Task: estimate the PET-OMat-S (machine-learned potential) result for CoAu3AgCd3 [P4mm].
Answer: formation energy 0.03 eV/atom

Q: What does PBE+D3 give for Ca4NSbBr2 [I-4m2]?
A: The formation energy is -1.42 eV/atom.

Q: What does revPBE give for cubic SnGaNb₆ [No. 200] (remark: doubtful: it includes the strain energy of another functional's geometry)?
A: The formation energy is -0.13 eV/atom.

Q: What does r²SCAN give for trigonal NiPdCo [No. 156] (remark: doubtful: it includes the strain energy of another functional's geometry)?
A: The formation energy is 0.08 eV/atom.

Q: What does SevenNet-0 (machine-learned potential) give for monoclinic SnIn₄ZnN₆ [No. 8]?
A: The formation energy is 0.04 eV/atom.

Q: What does GGA-PBEsol give for Heusler Ni₂MnGe [No. 225]?
A: The formation energy is -0.23 eV/atom.

Task: estimate the GGA-PBE result for orthorhombic WHfN₂ [No. 40].
Answer: formation energy -0.95 eV/atom

Task: estimate the revPBE result for tetragonal CuIr₂ [No. 140] (remark: doubtful: it includes the strain energy of another functional's geometry).
Answer: formation energy 0.46 eV/atom

Q: What does GGA-PBE give for tetragonal Cd₂Ca [No. 139]?
A: The formation energy is -0.28 eV/atom.

Q: What does GGA-PBEsol give for orthorhombic Sn₂Pd₂CuAg₃ [No. 38]?
A: The formation energy is -0.18 eV/atom.

Task: estimate the MS2 result for hexagonal K₃P [No. 194] (remark: doubtful: it includes the strain energy of another functional's geometry).
Answer: formation energy -0.26 eV/atom

Task: estimate the GGA-PBE result for trigonal AlGa₂B₃Sb₆ [No. 156] (remark: doubtful: it includes the strain energy of another functional's geometry).
Answer: formation energy 0.31 eV/atom

Q: What does GGA-PBEsol give for Si6C5Ge [Cm] (remark: doubtful: it includes the strain energy of another functional's geometry)?
A: The formation energy is 0.01 eV/atom.

Q: What does r²SCAN give for cubic TiZrCaSrO₆ [No. 216] (remark: doubtful: it includes the strain energy of another functional's geometry)?
A: The formation energy is -3.48 eV/atom.

Task: estimate the GGA-PBEsol result for hexagonal MoWB₄ [No. 187].
Answer: formation energy -0.44 eV/atom

Task: estimate the MACE-MPA-0 (machine-learned potential) result for rhombohedral Al₃GaEu₂ [No. 166].
Answer: formation energy -0.45 eV/atom